DFT results

Calculations on a Zn atom (with a share of the trapped electrons; neighbours O at 2.02, 2.04 and 2.19 Å; nearest metal Ga at 2.64 Å; 1.73 Å from the defect) at an O vacancy (charge 0; the missing O was bonded to 1 In, 2 Ga and 1 Zn; nearest metals Ga at 1.5 Å, Zn at 1.7 Å, Ga at 2.4 Å, In at 2.5 Å and In at 3.5 Å) in amorphous InGaZnO4 generated with a cooling rate of 270 K/ps with r²SCAN (remark: not checked against measurements; a learned potential made the glass; with the core hole its sign may differ) yield an initial-state Zn 1s core-level shift (CLS) from the mean Zn binding energy in the defect-free film of 0.59 eV and a Zn 1s binding energy shift in the initial-state approximation, relative to the same atom without the defect of 0.56 eV. With r²SCAN-D4//PBE0-D3(BJ), we obtain for the gas-phase reaction AuMe3(thf) → AuMe3 + THF (thf: tetrahydrofuran) (remark: this method missed its lab check) an enthalpy of bond dissociation at 298 K of 80.4 kJ/mol. With RPBE//rev-vdW-DF2, we obtain for the bond scission of adsorbed OC(O)C(O)CC(O)O that gives OC(O)CC(O)CO* and O* on copper (111) (remark: a lower path, on which other bonds change too, may exist) an intrinsic activation energy of the surface step, from the adsorbed reactant of 1.37 eV. Calculations on Hf on Si's site in α-Si3N4 (P31c) (on the 6c site with 4 N neighbours at a mean 1.74 Å) with DD-RSH-CAM yield an emission FWHM at 300 K for hole capture in charge state -1 of 0.73 eV. With HSE06, we obtain for a Mg atom occupying a Mo lattice site in rhombohedral MoS2 (remark: a lower state may be missing) an ε(0/-) − E_v of 0.13 eV, an E_c − ε(0/-) of 1.21 eV, an ε(-/2-) − E_v of 0.72 eV and an E_c − ε(-/2-) of 0.62 eV. With rev-vdW-DF2//r²SCAN+rVV10, we obtain for the reaction H2(g) + F* → H* + HF(g) (exchange with a surface group; the two bonds swap partners) at a surface Si atom on fluorine-terminated Si(111) surface (1.15 nm² surface cell) (remark: not checked against measurements) an activation energy from the adsorbed state of 2.10 eV, a TS energy vs. separated reactants of 2.06 eV and an E_a,rev (from adsorbed products) of 1.36 eV. With r²SCAN + Landauer transport, we obtain for interstitial O at the asymmetric 77° grain boundary (9 -5 -4 -3)/(-3 8 -5 -7) in hcp Ru (site ranked 60 of 116 from the most stable by a learned potential, 1.09 solute atoms per nm²) (remark: this method missed its lab check on pure metals' clean boundaries) a change in specific resistance relative to the clean grain boundary of 0.093 fΩ m², a specific resistance of 0.797 fΩ m², a mean reflection coefficient for electrons arriving from the (9 -5 -4 -3) grain of 54.2 %, a mean reflection coefficient for electrons arriving from the (-3 8 -5 -7) grain of 57.6 % and an area-normalised Landauer conductance, G/A of 0.7017 ×10¹⁵ S/m². Calculations on the reaction O-H* + Hf(OtBu)4 → O-Hf(OtBu)3* + tBuOH (Hf(OtBu)4 = tetrakis(tert-butoxo)hafnium) at a full inhibitor layer of aniline (bound by aniline + OH* → C6H6N* + H2O; 4.2 per nm²) on OH-terminated amorphous HfO2 (6.7 OH nm⁻²) (at a gas pressure of 10 Pa, in a 1.19 nm² simulation cell) with transition-state theory on rev-vdW-DF2//r²SCAN+rVV10 (remark: not checked against measurements; a surface atom is drawn up, over an unknown barrier; an unconfirmed saddle; crowded by its periodic images; one patch of a glass that a learned potential made; with estimated vibrations) yield an activation energy for reaction out of the adsorbed state from the Arrhenius equation at 250 °C of 2.35 eV and a log10 of the surface reaction rate constant relative to the adsorbed state, k in s⁻¹, T = 250 °C of -13.9. Calculations on CoCp2 adsorbed on bare Ir(111) (coverage 0.98 per nm², intact) with rev-vdW-DF2 (remark: the same calculation in r2SCAN+rVV10 missed its lab check; partly dissociated, with a bond stretched by over 18%) yield an E_ads (negative for stable adsorption) of -2.51 eV. Calculations on a Hf atom (in C16H41HfN4; bonded to 4 N, and to O of the surface) of reacted Hf(NEt2)4 (turned into C16H41HfN4 (with H from the slab, on O)) on amorphous SiO2 with a surface OH density of 4.1 nm⁻² (adsorbed at an areal density of 0.34/nm²) with r²SCAN on r²SCAN+rVV10 geometries (remark: one small patch, and a learned potential made the glass; the surface is metastable, as it has a lower form; other products may be lower) yield a ground-state q_Bader(Hf) of 2.40 e, a Hf Bader charge (core-hole state, incl. hole charge) of 2.40 e and an adsorbate's uptake of Bader electrons in response to core ionisation (overstates the charge transfer) of 0.11. Calculations on the gas-phase ion-pair formation e⁻ + CuH(hfac) → Cu(hfac)⁺ + H⁻ + e⁻ (hfac: hexafluoroacetylacetonato) with B2GP-PLYP-D3(BJ)//ωB97X-D3(BJ) (remark: not checked against measurements) yield a 0 K thermochemical threshold energy of 10.13 eV. Calculations on a Ge atom occupying a Sr lattice site in tausonite (SrTiO3) (using elemental reference phases for the atomic chemical potentials) with HSE06 (remark: not checked against measurements) yield a defect formation energy E^f for a mid-gap Fermi level of 4.23 eV, a favoured charge state with the Fermi energy at the middle of the band gap of 2 e, a formation energy at the VBM for charge state +2 of 0.90 eV and a formation energy at the VBM for charge state 0 of 5.16 eV. Calculations on gaseous WI3 (name: tungsten triiodide) with ωB97M-V//ωB97X-D3(BJ) yield an anion energy change on optimisation from the neutral molecule's geometry of -0.49 eV. Calculations on H2O adsorbed on a full inhibitor layer of acetic acid (bound by AcOH + OH* → C2H3O2* + H2O; 3.9 per nm²) on OH-terminated amorphous Ta2O5 (4.7 OH nm⁻²) (1.27 nm² supercell) with r²SCAN+rVV10 (remark: this method missed its lab check on layers' densities and losses; includes a rearrangement of the surface; one patch of a glass that a learned potential made; the reference surface relaxed to a lower form; the slab has a lower form) yield a molecular adsorption energy (negative if bound) of -1.09 eV. With ωB97M-V//ωB97X-D3(BJ), we obtain for gaseous Bi(SH)2 (name: bis(sulfanyl)bismuth) a positive-ion energy change on relaxing from the neutral's geometry of -0.43 eV and an anion energy change on optimisation from the neutral molecule's geometry of -0.36 eV. Calculations on an H atom (of a hydroxyl; nearest O at 1.008 and 1.52 Å; its O has Ga at 1.85 Å (which has 4 O), Ga at 1.94 Å (5 O)) at interstitial H (charge +1; as a hydroxyl; nearest metals Ga at 2.2 Å, Ga at 2.3 Å, Ga at 2.6 Å, Ga at 2.9 Å and Ga at 2.9 Å) in a-Ga2O3 with LAK on r²SCAN geometries (remark: such values missed their lab check, which had only other elements; a learned potential made the glass; includes a lasting rearrangement of the glass) yield a ²H quadrupole coupling constant C_Q of 0.168 MHz and a η_Q of 0.11. With r²SCAN + Landauer transport, we obtain for the fcc rhodium (111) junction with a 11-atomic-plane N-terminated rock-salt TiN(111) liner (stacking sequence from the bottom, 9:7:9 surface-cell match, coherency strain at most 1.2%, relative azimuthal rotation of close-packed rows between neighbours 19° then 19°, twin relationship between the leads) (remark: this method missed its lab check on sharp joins of pure metals; an idealized interface; it has moments that may be an artifact) a specific resistance of 2.34 fΩ m², a mean reflection coefficient for electrons of 83.7 % and an area-normalised Landauer conductance, G/A of 0.3577 ×10¹⁵ S/m². With HSE06, we obtain for an Al atom occupying a Si lattice site in 4H-SiC (4H phase, net charge 0, total spin 1/2, h site of the Si sublattice, approximate point group C1) (remark: the cell is far too small for this state; sensitive to the k-mesh) a total aluminum spin population of 0.01 electrons, a total carbon spin population of 0.97 electrons and a total silicon spin population of 0.02 electrons. With transition-state theory with Eckart tunneling on CCSD(T)//ωB97X-D3(BJ), we obtain for the gas-phase oxidative addition PtCl2(CO)2 + HCl → PtHCl3(CO)2 (remark: the same calculation in ωB97M-V missed its lab check on rates; may be far slower at low pressure; its basis overbinds saddles with such heavy atoms, so the barrier is probably too low) a log₁₀ of the rate coefficient in cm³ molecule⁻¹ s⁻¹ at 100 °C in the high-pressure limit of -41.5, a log₁₀ of the rate coefficient in cm³ molecule⁻¹ s⁻¹ at 200 °C in the high-pressure limit of -35.5, a log₁₀ of the rate coefficient in cm³ molecule⁻¹ s⁻¹ at 300 °C in the high-pressure limit of -31.6 and a log₁₀ of the rate coefficient in cm³ molecule⁻¹ s⁻¹ at 400 °C in the high-pressure limit of -28.8. With PBEsol, we obtain for an anatase cell of 8 TiO2 units with 5 of its titanium atoms replaced by zirconium (one quasi-random realization, no residual stress) (remark: the same calculation in r2SCAN+rVV10 missed its lab check; these methods wrongly put other TiO2 phases below rutile) an energy difference ΔE relative to the rutile structure of -69.3 meV per formula unit. Calculations on CH3C on the (110) surface of molybdenum with RPBE//rev-vdW-DF2 (remark: the same calculation in rev-vdW-DF2 missed its lab check) yield a ΔE_form (ref. CH4(g) and H2(g)) of 1.35 eV. With BEEF-vdW on rev-vdW-DF2 geometries, we obtain for an ordered monolayer of the carboxylic acid C9H18O2 (R-COOH → RCOO* + ½ H2, R = octyl) on (0001) face of bare cobalt (4.76 × 10¹⁴ molecules/cm², 1 per cell) (remark: not checked against measurements; uncertain by about 0.2 μB) a change in spin moment of the ferromagnetic slab upon adsorption of 0.0 μB per molecule. Calculations on interstitial B in zinc-blende SiGe (an ordered alloy, charge 0, spin 1/2, about Cs symmetry, nucleus: B with 2 Si at 1.95 to 1.96 Å and 1 Ge at 1.98 Å, part of the defect, 1.98 Å from the atom with the most spin) with r²SCAN on HSE06 geometries (remark: this charge is never the stable one) yield a boron-11 quadrupole coupling constant (QCC) of 4.57 MHz and an integrated spin magnetization in the atom's Voronoi volume of 0.016 electrons. With LDA, we obtain for wz-Al0.75Sc0.25N:Zn,Hf with 4.17% Zn and 4.17% Hf as percentages of all cation sites (fully relaxed, single Al32Sc12Hf2Zn2N48 SQS, single domain) (remark: not checked against measurements) a C11 of 312 GPa, a C12 of 155 GPa, a C13 of 139 GPa, a C33 of 211 GPa and a C44 of 96 GPa. Calculations on Al2O3/GaN(0001) interface with a nearby oxygen vacancy (2.7 Å into the amorphous Al2O3 from interface 1, the Ga face, (0001), of GaN against Al2O3, total charge 0, reaction: the O vacancy + H2 → 2 H on its cations) with r²SCAN (remark: one path at one site in one model; the reactants have a lower arrangement; not checked against measurements) yield an E_IS − E(site⁰) − E(H2, gas) of 0.87 eV. Calculations on a Na atom occupying a Ni lattice site in orthorhombic NiSi (Pnma, no. 62) with r²SCAN (remark: not checked against measurements) yield a heat of solution of sodium (references: bulk Na and bulk Ni) of 4.34 eV. With RPBE, we obtain for Rh (Fm-3m) (in uniaxial strain normal to (111), lateral lattice held) (remark: not checked against measurements; in r2SCAN an instability sets in before the peak) a theoretical strength in uniaxial strain, taken at the first true-stress peak of 35.5 GPa and an ε_eng at peak tensile stress of 21 %. With LAK on r²SCAN geometries, we obtain for an O atom (neighbours Zn at 1.98 Å (which has 4 O), In at 2.09 Å (6 O), In at 2.14 Å (4 O), In at 2.58 Å (5 O); 3.72 Å from the defect) at an O vacancy holding two H (charge 0; as two H on metals; the missing O was bonded to 4 In and 1 Zn; nearest metals Zn at 1.7 Å, In at 2.4 Å, In at 2.6 Å, In at 2.7 Å and In at 2.7 Å) in amorphous In-Zn-O with In:Zn = 5:1 (remark: such values missed their lab check; a learned potential made the glass; the sign means little, as η is near 1) a ¹⁷O C_Q of -3.22 MHz and a η_Q of 0.94. Calculations on gaseous GaF3(CO)⁺ (doublet, in loosely held pieces, cation of: carbonyltrifluorogallium) with ωB97X-D3(BJ) (remark: DFT may falsely share the charge between the ion's pieces) yield a zero-point energy E_ZP of 0.357 eV, a lowest vibrational frequency in the harmonic approximation of 57 cm-1 and a highest vibrational frequency in the harmonic approximation of 2179 cm-1. With harmonic transition-state theory on r²SCAN+rVV10//rev-vdW-DF2, we obtain for the reaction Ti(N(CH3)2)2Cl2* → Ti(N(CH3)2)2Cl* + Cl* on Al-terminated Al3Ti(110) (remark: the same calculation in rev-vdW-DF2 missed its lab check on barriers; may include the slab's own magnetism) a base-10 logarithm of the forward reaction rate constant in s⁻¹ at 200 °C of 8.1, a base-10 logarithm of the forward reaction rate constant in s⁻¹ at 300 °C of 9.0, a base-10 logarithm of the forward reaction rate constant in s⁻¹ at 400 °C of 9.6, a log10 of the reverse rate coefficient in s⁻¹ per surface site at 300 °C, for unit coverages of the reacting species of 8.4 and a log10 of the reactive uptake coefficient per gas-surface collision at T = 300 °C of 0.0.